First-principles data

formula & space group & method & result \\
\hline
Li$_{4}$NiPtO$_{6}$ & C2, no. 5 & r²SCAN+U & distance between the nearest nickel and oxygen atoms 1.89 Å; distance between the nearest platinum and oxygen atoms 2.01 Å; distance between the nearest lithium and oxygen atoms 2.03 Å \\
Ti$_{2}$TaMo$_{2}$ & R-3m, no. 166 & r²SCAN & d$_{NN}$(Mo–Mo) 2.61 Å; distance between the nearest titanium and molybdenum atoms 2.69 Å; distance between the nearest tantalum and molybdenum atoms 2.80 Å \\
BaSbCl & P2$_{1}$/m, no. 11 & r²SCAN+rVV10 & d$_{NN}$(Sb–Sb) 2.91 Å; distance between the nearest barium and chlorine atoms 3.20 Å \\
Fe$_{5}$Co$_{3}$ & P4/mmm, no. 123 & r²SCAN & distance between the nearest iron and cobalt atoms 2.45 Å; d$_{NN}$(Fe–Fe) 2.47 Å \\
Mg2Ir3Zn3 & Amm2 & r²SCAN & distance between the nearest iridium and zinc atoms 2.58 Å; distance between the nearest magnesium and zinc atoms 2.62 Å \\
NaTlNpCl6 & P-31c & r²SCAN+U & distance between the nearest neptunium and chlorine atoms 2.62 Å; distance between the nearest sodium and chlorine atoms 2.80 Å; distance between the nearest thallium and chlorine atoms 3.21 Å \\
RbLiTeS$_{3}$ & Cmcm, no. 63 & r²SCAN+rVV10 & distance between the nearest lithium and sulfur atoms 2.38 Å; distance between the nearest tellurium and sulfur atoms 2.68 Å; distance between the nearest rubidium and sulfur atoms 3.31 Å \\
Zr$_{3}$Ru$_{3}$Ge$_{2}$B & P-62m, no. 189 & r²SCAN & distance between the nearest ruthenium and boron atoms 2.34 Å; distance between the nearest zirconium and boron atoms 2.62 Å; distance between the nearest ruthenium and germanium atoms 2.67 Å \\
Mo$_{2}$Fe & I4/mcm, no. 140 & r²SCAN & d$_{NN}$(Fe–Fe) 2.43 Å; distance between the nearest molybdenum and iron atoms 2.54 Å \\
HfZr$_{2}$Fe$_{2}$Pd$_{2}$As$_{4}$ & Pm, no. 6 & r²SCAN & distance between the nearest iron and arsenic atoms 2.44 Å; d$_{NN}$(Fe–Fe) 2.48 Å; distance between the nearest palladium and arsenic atoms 2.48 Å; distance between the nearest zirconium and arsenic atoms 2.61 Å; distance between the nearest hafnium and arsenic atoms 2.73 Å \\
Tb(OH)2Br & P21/m & r²SCAN+rVV10 & distance between the nearest oxygen and hydrogen atoms 0.97 Å; distance between the nearest terbium and oxygen atoms 2.33 Å; distance between the nearest hydrogen and bromine atoms 2.57 Å \\
LaPd4Ga & Cmmm & r²SCAN & distance between the nearest palladium and gallium atoms 2.60 Å; distance between the nearest lanthanum and palladium atoms 2.97 Å \\
CsDyVBr$_{6}$ & P312, no. 149 & r²SCAN+U+rVV10 & distance between the nearest vanadium and bromine atoms 2.66 Å; distance between the nearest dysprosium and bromine atoms 2.79 Å; distance between the nearest cesium and bromine atoms 3.56 Å \\
LiInAs & P-3m1, no. 164 & r²SCAN & distance between the nearest lithium and arsenic atoms 2.63 Å; distance between the nearest indium and arsenic atoms 2.73 Å \\
Ti$_{2}$Nb$_{4}$Al$_{3}$C$_{3}$ & C2/c, no. 15 & r²SCAN & distance between the nearest titanium and carbon atoms 2.13 Å; distance between the nearest niobium and carbon atoms 2.16 Å; distance between the nearest titanium and aluminum atoms 2.86 Å \\
MoOF & C2/m & r²SCAN+U+rVV10 & distance between the nearest molybdenum and oxygen atoms 2.05 Å; distance between the nearest molybdenum and fluorine atoms 2.20 Å \\
SrSb$_{2}$Te$_{4}$ & Cmcm, no. 63 & r²SCAN+rVV10 & distance between the nearest antimony and tellurium atoms 2.98 Å; distance between the nearest strontium and tellurium atoms 3.23 Å \\
La$_{3}$MnAl$_{3}$Si$_{2}$ & P-62m, no. 189 & r²SCAN & distance between the nearest manganese and aluminum atoms 2.79 Å; distance between the nearest aluminum and silicon atoms 2.84 Å; distance between the nearest lanthanum and manganese atoms 2.97 Å \\
CaScGa$_{3}$ & Cmcm, no. 63 & r²SCAN & d$_{NN}$(Ga–Ga) 2.44 Å; distance between the nearest scandium and gallium atoms 2.81 Å; distance between the nearest calcium and gallium atoms 3.13 Å \\
Rh3PdGe4 & Pm & r²SCAN & distance between the nearest rhodium and germanium atoms 2.43 Å; distance between the nearest palladium and germanium atoms 2.48 Å \\
NbPd6Sn & P4/mmm & r²SCAN & distance between the nearest niobium and palladium atoms 2.75 Å; d$_{NN}$(Pd–Pd) 2.75 Å; distance between the nearest palladium and tin atoms 2.80 Å \\
Er$_{6}$Ni$_{2}$Ga & Immm, no. 71 & r²SCAN & d$_{NN}$(Ni–Ni) 2.37 Å; distance between the nearest erbium and nickel atoms 2.67 Å; distance between the nearest erbium and gallium atoms 2.95 Å \\
Ca2ZnGa4Al3 & P-4m2 & r²SCAN & distance between the nearest gallium and aluminum atoms 2.48 Å; distance between the nearest zinc and gallium atoms 2.60 Å; distance between the nearest calcium and gallium atoms 3.25 Å \\
WRh$_{2}$Pt$_{2}$ & C2/m, no. 12 & r²SCAN & d$_{NN}$(Rh–Rh) 2.67 Å; distance between the nearest rhodium and platinum atoms 2.70 Å; distance between the nearest tungsten and rhodium atoms 2.72 Å \\